Calculated properties

With PET-OMat-S (machine-learned potential), we obtain for the (001) rutile O2Sn surface (space group P4_2/mnm) (8.0 Å thick film) a surface energy of 1.85 J m-2.

Calculations on the (100) surface of AgAl (space group P2/m) (3.7 Å film) with EAM (force field) yield a surface energy of 1.22 J m-2.

With MACE-MPA-0 (machine-learned potential), we obtain for the (010) ordered Sb2Se0.5Te2.5 surface (space group Cm) (4.2 Å thick film) a surface energy of 0.16 J m-2.

With DFT-r2SCAN, we obtain for the (11-20) ordered Cd0.25Zn0.75S0.5Se0.5 surface (space group P3m1) (10.0 Å thick film) (remark: doubtful: it includes the strain energy of another functional's geometry) a surface energy of 0.33 J m-2.

Calculations on the (010) AuCuSn2 surface (space group Imm2) (15.7 Å thick film) with PBE+D3(BJ) (remark: doubtful: it includes the strain energy of another functional's geometry) yield a surface energy of 1.40 J m-2.

With DFT-PBE, we obtain for the (11-20) As2Ga3P surface (space group P3m1) (3.9 Å thick film) a surface energy of 0.47 J m-2.

Calculations on the (010) surface of Al6As2PSb3 (space group Cm) (6.2 Å film) with MACE-MPA-0 (machine-learned potential) yield a surface energy of 0.50 J m-2.

With DFT-PBE, we obtain for the (11-20) CoFeSi4 surface (space group R-3m) (7.6 Å thick film) (remark: doubtful) a surface energy of 1.61 J m-2.

With DFT-PBEsol, we obtain for the (100) surface of HfTiSi2 (space group Pmn21) (5.5 Å film) a surface energy of 2.11 J m-2.

Calculations on the (11-20) surface of W2Ag (space group P-3m1) (9.3 Å film) with DFT-PBE yield a surface energy of 2.20 J m-2.

With PBE+D3(BJ), we obtain for the (11-20) BaCa2S3 surface (space group P-3m1) (8.3 Å thick film) (remark: doubtful: it includes the strain energy of another functional's geometry) a surface energy of 0.94 J m-2.

With PW91, we obtain for the (100) O4RuW surface (space group Cmmm) (3.4 Å thick film) (remark: doubtful: it includes the strain energy of another functional's geometry) a surface energy of 1.92 J m-2.

With MACE-MPA-0 (machine-learned potential), we obtain for the (110) surface of LaO (space group Fm-3m) (3.6 Å film) a surface energy of 0.80 J m-2.

Calculations on the (110) surface of rock-salt RbBr (space group Fm-3m) (7.4 Å film) with DFT-PBE yield a surface energy of 0.20 J m-2.

Calculations on the (110) surface of tetragonal LaC2 (space group I4/mmm) (8.3 Å film) with optB88-vdW (remark: doubtful: it includes the strain energy of another functional's geometry) yield a surface energy of 0.86 J m-2.

Calculations on the (010) ordered Zr0.5Ti0.5Si surface (space group Pmc2_1) (5.1 Å thick film) with DFT-PBE (remark: doubtful: it includes the strain energy of another functional's geometry) yield a surface energy of 2.22 J m-2.

With EAM (force field), we obtain for the (11-20) AgCoCu surface (space group P3m1) (6.6 Å thick film) (remark: not the ground state) a surface energy of 1.40 J m-2.

Calculations on the (11-20) CdS2SeZn2 surface (space group P3m1) (5.9 Å thick film) with DFT-r2SCAN yield a surface energy of 0.40 J m-2.

Calculations on the (110) CoMn2Ni surface (space group P4/mmm) (4.0 Å thick film) with PW91 (remark: doubtful: it includes the strain energy of another functional's geometry) yield a surface energy of 2.35 J m-2.

With MACE-MPA-0 (machine-learned potential), we obtain for the (010) CoCuNiSn surface (space group P2_1/m) (6.4 Å thick film) a surface energy of 1.13 J m-2.

Calculations on the (0001) O8Ti3Zn2 surface (space group R-3m) (4.7 Å thick film) with SevenNet-0 (machine-learned potential) yield a surface energy of 0.34 J m-2.

Calculations on the (11-20) surface of GaBP2 (space group R3m) (7.0 Å film) with DFT-PBE (remark: doubtful: it includes the strain energy of another functional's geometry) yield a surface energy of 0.47 J m-2.

Calculations on the (010) fergusonite NbO4Y surface (space group C2/c) (5.5 Å thick film) with DFT-PBEsol yield a surface energy of 1.29 J m-2.

With MACE-MPA-0 (machine-learned potential), we obtain for the (11-20) surface of HgZnS2 (space group R3m) (7.9 Å film) a surface energy of 0.21 J m-2.

Calculations on the (11-20) Ba2N surface (space group R-3m) (5.9 Å thick film) with DFT-PBEsol yield a surface energy of 0.40 J m-2.

Calculations on the (100) CaGe2Pd2 surface (space group I4/mmm) (8.5 Å thick film) with DFT-r2SCAN yield a surface energy of 1.08 J m-2.

With DFT-PBEsol, we obtain for the (111) surface of L12 ScIr3 (space group Pm-3m) (4.5 Å film) a surface energy of 2.29 J m-2.

Calculations on the (11-20) CuPt-ordered GaP0.5As0.5 surface (3.9 Å thick film) with PBEsol+D3(BJ) (remark: doubtful: it includes the strain energy of another functional's geometry) yield a surface energy of 0.89 J m-2.

Calculations on the (11-20) Al2Ni surface (space group P-3m1) (5.6 Å thick film) with MACE-MPA-0 (machine-learned potential) yield a surface energy of 1.29 J m-2.

With rev-vdW-DF2, we obtain for the (100) CoPW surface (space group Pnma) (11.6 Å thick film) (remark: doubtful: it includes the strain energy of another functional's geometry) a surface energy of 3.24 J m-2.

With DFT-r2SCAN, we obtain for the (110) C-type Lu2O7Si2 surface (5.3 Å thick film) (remark: doubtful: it includes the strain energy of another functional's geometry) a surface energy of 1.31 J m-2.

Calculations on the (11-20) ordered In0.6Al0.4P0.2As0.8 surface (space group R3m) (6.3 Å thick film) with DFT-PBE yield a surface energy of 0.54 J m-2.